ZrCuGa [F-43m] by r2SCAN+SOC => mean density of states in a window of roughly ±0.4 eV centred on E_F 0.193 states/eV per atom
MnFe2Co3 [P4/mmm], (101) surface plane, 10.7 Å film by r2SCAN (remark: doubtful) => spin polarisation near the Fermi level 10.48 %
ZrPtGe [P63mc], (11-20) surface, 4.3 Å film by r2SCAN => surface energy 1.70 J m⁻²
cubic tripotassium bismuthide [Fm-3m], Se_Bi defect, 1 in 8 by MACE-MPA-0 (machine-learned potential) => energy of substitution -1.16 eV